With PET-MAD-S 1.6 (machine-learned potential), we obtain for scandium gallium aluminum nitride (ScGa2AlN4) in Cmmm a heat of formation of -1.01 eV/atom.
Calculations on Sn4BN3 in Pm-3m with r2SCAN+SOC yield a heat of formation of 0.58 eV/atom.
Calculations on TiIrRhAl6 in P4mm with PET-OMat-S (machine-learned potential) yield a heat of formation of -0.48 eV/atom.
Calculations on Sc2Hg2Au2TeS5 in P1 with PET-OMAD-S (machine-learned potential) yield a heat of formation of -0.69 eV/atom.
Calculations on ZrNb2Al intermetallic in P4/mmm with DFT (r2SCAN) yield a heat of formation of -0.12 eV/atom.
With DFT (LDA), we obtain for Sc3Ni2Cd intermetallic in P4/mmm (remark: doubtful: it includes the strain energy of another functional's geometry) a heat of formation of -0.47 eV/atom.
With SOGGA, we obtain for SnSi2Ge2 in Cm a heat of formation of 0.06 eV/atom.
Calculations on NbNi6Ga in P4/mmm with BEEF-vdW yield a heat of formation of -0.32 eV/atom.
Calculations on TiHf2SiC4 in P3m1 with SevenNet-l3i5 (machine-learned potential) yield a heat of formation of -0.19 eV/atom.
With AM05, we obtain for Pb5S3Se2 in R-3m (remark: doubtful: it includes the strain energy of another functional's geometry) a heat of formation of -0.50 eV/atom.
With DFT (LDA), we obtain for LuTi2InC in P4/mmm a heat of formation of -0.55 eV/atom.
Calculations on Y3NbRu4 in P4/mmm with LAK yield a heat of formation of -0.41 eV/atom.
With rSCAN, we obtain for lead diselenide in Fd-3m (remark: doubtful: it includes the strain energy of another functional's geometry) a heat of formation of -0.10 eV/atom.
With DFT-PBEsol, we obtain for Hf3RuCd2 in P4/mmm a heat of formation of -0.23 eV/atom.
With hybrid DFT (HSE06), we obtain for Hf2ZrCu intermetallic in P4/mmm (remark: doubtful: it includes the strain energy of another functional's geometry) a heat of formation of -0.04 eV/atom.
With r2SCAN+D3(BJ), we obtain for Ti2CO in R3m a heat of formation of -1.97 eV/atom.
Calculations on V4Ga2CN in P-3m1 with LAK (remark: doubtful: it includes the strain energy of another functional's geometry) yield a heat of formation of -0.67 eV/atom.
Calculations on cesium rubidium potassium antimonide (CsRbKSb) in F-43m with PBEsol+D3 yield a heat of formation of -0.43 eV/atom.
Calculations on AgCuGa2S2Te2 in C2 with hybrid DFT (HSE06) yield a heat of formation of -0.49 eV/atom.
With hybrid DFT (HSE06), we obtain for Ti4BN3 in Pm-3m (remark: doubtful: it includes the strain energy of another functional's geometry) a heat of formation of -1.57 eV/atom.
Calculations on TaNbCo6Al4 intermetallic in I4/mmm with PET-OMat-S (machine-learned potential) yield a heat of formation of -0.45 eV/atom.
With rVV10, we obtain for tungsten oxytetrachloride in I4 a heat of formation of -1.42 eV/atom. In experiments on WOCl4 (I4), the formation enthalpy is -671.1 kJ/mol (tetragonal, 298 K).
Calculations on HfZr3Au8 in Immm with r2SCAN+SOC yield a heat of formation of -0.66 eV/atom.
Calculations on BaSr3Au4Sn2 intermetallic in C2 with DFT (r2SCAN) yield a heat of formation of -0.80 eV/atom.
With DFT (LDA), we obtain for CrPb2 intermetallic in P6_422 (remark: doubtful: it includes the strain energy of another functional's geometry) a heat of formation of 0.61 eV/atom.
Calculations on VSiGe in P3_212 with DFT (LDA) yield a heat of formation of -0.39 eV/atom.
Calculations on zirconium tin platinum sulfide (Zr2Sn2PtS10) in P-3m1 with PET-OMat-S+D3(BJ) (machine-learned potential) yield a heat of formation of -0.98 eV/atom.
With WC, we obtain for sodium lithium selenide (NaLiSe) in F-43m a heat of formation of -1.09 eV/atom.
Calculations on GaAl7N4Sb4 in R3m with DFT-PBEsol yield a heat of formation of -0.50 eV/atom.
Calculations on Pt2WS2Se4 in P3m1 with r2SCAN+rVV10 yield a heat of formation of -0.41 eV/atom.
With PET-OMat-S (machine-learned potential), we obtain for Li4Ge4As3P in R3m a heat of formation of -0.32 eV/atom.
With DFT (LDA), we obtain for ZnCd4S3Te2 in R3m a heat of formation of -0.51 eV/atom.